Computed values

[HSE06+SOC] aluminum nitride/AlGaN (Al fraction 0.75) (substrate: AlN(0001)) (remark: this method failed a lab check: barrier for holes): valence-band offset (AlN minus Al0.75Ga0.25N) = -0.127 eV
[HSE06+SOC] AlP0.25Sb0.75/Hg0.4375Zn0.125Mg0.4375S0.75Te0.25 on InP(110): valence-band offset (AlP0.25Sb0.75 minus Hg0.4375Zn0.125Mg0.4375S0.75Te0.25) = 1.04 eV, calculated energy gap of AlP0.25Sb0.75 = 1.12 eV, calculated energy gap of Hg0.4375Zn0.125Mg0.4375S0.75Te0.25 = 1.42 eV
[a dielectric-dependent hybrid+SOC] β-Al0.75In0.25GaO3/β-Al0.5In0.5GaO3 (substrate: β-Al0.75In0.25GaO3(010)) (remark: this method failed a lab check: barrier for holes): valence-band offset (β-Al0.75In0.25GaO3 minus β-Al0.5In0.5GaO3) = -0.212 eV
[a dielectric-dependent hybrid+SOC] strontium zirconate/lead hafnate (substrate: NdScO3(001)): valence-band offset (SrZrO3 minus PbHfO3) = -1.24 eV, calculated energy gap of SrZrO3 = 5.88 eV, calculated energy gap of PbHfO3 = 3.10 eV
[HSE06+SOC] In0.125Al0.4375Ga0.4375As0.8125P0.1875/germanium (substrate: MgS0.5625Se0.4375(110)): valence-band offset (In0.125Al0.4375Ga0.4375As0.8125P0.1875 minus Ge) = -0.912 eV, calculated energy gap of In0.125Al0.4375Ga0.4375As0.8125P0.1875 = 1.62 eV, calculated energy gap of Ge = 0.281 eV
[HSE06+SOC] In0.0625Al0.4375Ga0.5N/Al0.9375Ga0.0625N on AlN(0001) (remark: this method failed a lab check: barrier for holes): valence-band offset (In0.0625Al0.4375Ga0.5N minus Al0.9375Ga0.0625N) = 0.545 eV
[HSE06+SOC] germanium/In0.125Al0.875P0.8125Sb0.1875 (substrate: GaAs(110)): valence-band offset (Ge minus In0.125Al0.875P0.8125Sb0.1875) = 1.10 eV, calculated energy gap of Ge = 0.711 eV, calculated energy gap of In0.125Al0.875P0.8125Sb0.1875 = 1.74 eV
[HSE06+SOC] AlGaAs (Al fraction 0.4375)/GeSn (Sn fraction 0.125) (substrate: Ge(110)): valence-band offset (Al0.4375Ga0.5625As minus Ge0.875Sn0.125) = -1.14 eV, calculated energy gap of Al0.4375Ga0.5625As = 1.92 eV, calculated energy gap of Ge0.875Sn0.125 = 0.266 eV
[a dielectric-dependent hybrid+SOC] BaHf0.5Ge0.5O3/BaSn0.5Ti0.5O3 on Ba0.5Pb0.5Sn0.5Ti0.5O3(001): valence-band offset (BaHf0.5Ge0.5O3 minus BaSn0.5Ti0.5O3) = -0.0588 eV, calculated energy gap of BaHf0.5Ge0.5O3 = 6.33 eV, calculated energy gap of BaSn0.5Ti0.5O3 = 4.89 eV
[HSE06+SOC] AlGaN (Al fraction 0.5625)/AlGaN (Al fraction 0.3125) (substrate: GaN(0001)) (remark: this method failed a lab check: barrier for holes): valence-band offset (Al0.5625Ga0.4375N minus Al0.3125Ga0.6875N) = -0.0909 eV
[HSE06+SOC] In0.4375Ga0.5625P0.5625Sb0.4375/CdMgS (Cd fraction 0.8125) (substrate: InP(110)): valence-band offset (In0.4375Ga0.5625P0.5625Sb0.4375 minus Cd0.8125Mg0.1875S) = 1.76 eV, calculated energy gap of In0.4375Ga0.5625P0.5625Sb0.4375 = 0.925 eV, calculated energy gap of Cd0.8125Mg0.1875S = 2.40 eV
[a dielectric-dependent hybrid+SOC] lead metastannate/SrZr0.75Ti0.25O3 (substrate: PbSnO3(001)): valence-band offset (PbSnO3 minus SrZr0.75Ti0.25O3) = 0.839 eV, calculated energy gap of PbSnO3 = 3.00 eV, calculated energy gap of SrZr0.75Ti0.25O3 = 4.69 eV